Calculated properties

[HSE06] Cs2V5O13 (space group I4mm), neutral O vacancy (site 3 of 4), 40-atom cell: theoretical gap between the highest occupied and lowest unoccupied levels = 2.043 eV, total spin magnetic moment of the cell = 4 μB, maximum site-projected spin moment = 1.339 μB
[r²SCAN] high-pressure Ama2 LiBH₄, neutral interstitial Cu atom, 48-site supercell: theoretical gap between the highest occupied and lowest unoccupied levels = 0.496 eV
[DD-RSH-CAM] FrRb₄H₅ (space group No. 71), O on the H site (site 1 of 3), 1/15 substitution: theoretical gap between the highest occupied and lowest unoccupied levels = 4.869 eV, total spin magnetic moment of the cell = 1 μB, maximum site-projected spin moment = 0.776 μB
[PBEsol] In2NP (space group Pmm2), neutral In vacancy (next to 4 P), 24-atom cell: theoretical gap between the highest occupied and lowest unoccupied levels = 0.000 eV
[TM] InGa2Al5N8 (space group Pmm2), neutral N vacancy (site 2 of 6), 32-atom cell: theoretical gap between the highest occupied and lowest unoccupied levels = 0.000 eV
[HSE06] Si₇CGe₆ (space group No. 146), neutral interstitial O atom, 28-site supercell: theoretical gap between the highest occupied and lowest unoccupied levels = 1.168 eV
[LDA] Ga₆P₂AsSb₃ (space group No. 1): theoretical gap between the highest occupied and lowest unoccupied levels = 0.044 eV
[DSH] ZnSiO3 (space group Ibam), Co substituting for Si, 1 in 8: theoretical gap between the highest occupied and lowest unoccupied levels = 5.782 eV, total spin magnetic moment of the cell = 5 μB, maximum site-projected spin moment = 3.633 μB
[r²SCAN] Sn₅Ge₇Si₄ (space group No. 156), Sb on the Sn site (next to 3 Si and 1 Sn), 1/15 substitution: theoretical gap between the highest occupied and lowest unoccupied levels = 0.000 eV
[TPSSh] Al₂PAs (space group No. 156), neutral P vacancy defect (site 2 of 4), 64-site supercell: theoretical gap between the highest occupied and lowest unoccupied levels = 0.000 eV
[r²SCAN] Mg₂Cd₃ZnTe₆ (space group No. 8), Li on the Mg site (site 1 of 2), 16.7% Li doping: theoretical gap between the highest occupied and lowest unoccupied levels = 0.000 eV
[PBE0] Ca₃MgO₄ (space group No. 47), neutral Mg vacancy defect, 32-site supercell: theoretical gap between the highest occupied and lowest unoccupied levels = 0.000 eV, total spin magnetic moment of the cell = 1.999 μB, maximum site-projected spin moment = 0.358 μB
[HSE06] Fe3Sn7 (space group Im-3m), neutral B interstitial, 40-atom cell: theoretical gap between the highest occupied and lowest unoccupied levels = 0.000 eV
[HSE06@PBE] double perovskite Ba2CdWO6 (space group Fm-3m), neutral O vacancy, 30-atom cell: theoretical gap between the highest occupied and lowest unoccupied levels = 2.103 eV
[B3PW91] CsGdS2 (space group P63/mmc), neutral Gd vacancy, 32-atom cell: theoretical gap between the highest occupied and lowest unoccupied levels = 0.000 eV, maximum site-projected spin moment = 6.863 μB
[rVV10] Bi2Sb4SeTe8 (space group P3m1): theoretical gap between the highest occupied and lowest unoccupied levels = 0.069 eV
[HSE06+D3(BJ)] HfZr₂S₄Se₂ (space group No. 156), La on the Hf site, 1/4 substitution: theoretical gap between the highest occupied and lowest unoccupied levels = 0.000 eV
[DD-r2SCANH] CsFeCl₄ (space group No. 62), neutral interstitial Li atom, 24-site supercell: theoretical gap between the highest occupied and lowest unoccupied levels = 2.596 eV, total spin magnetic moment of the cell = 19 μB, maximum site-projected spin moment = 4.198 μB
[r²SCAN] Ga₂Al₃P₄As (space group No. 44), neutral As antisite on the Al site (site 2 of 3), 30-site supercell (remark: doubtful): theoretical gap between the highest occupied and lowest unoccupied levels = 0.519 eV
[rSCAN] cubic Mg₂Ge, neutral interstitial Cu atom, 24-site supercell: theoretical gap between the highest occupied and lowest unoccupied levels = 0.000 eV
[HISS] HfPtSi (space group No. 62), Zr on the Hf site, 1/8 substitution: theoretical gap between the highest occupied and lowest unoccupied levels = 0.000 eV
[PBEsol] rock-salt MgSe, Pt on the Mg site, 1/16 substitution: theoretical gap between the highest occupied and lowest unoccupied levels = 0.603 eV
[PBEsol] Sn2BiSbSe5 (space group Cm), neutral Sn-on-Bi antisite, 36-atom cell: theoretical gap between the highest occupied and lowest unoccupied levels = 0.000 eV
[LDA] HfZr2SnSe8 (space group P-3m1), neutral Sn-on-Hf antisite, 48-atom cell: theoretical gap between the highest occupied and lowest unoccupied levels = 0.000 eV